DFT results

Within GGA-PBEsol, CoFePdNi5 (P4/mmm) is found to have a magnetization M of 1.0 μ_B/atom.
Within GGA-PBEsol, BaSrMnWO6 (F-43m) (under an applied pressure of 16 GPa) (remark: doubtful) is found to have a shortest O–X distance (X in the first shell) of 1.897 angstrom.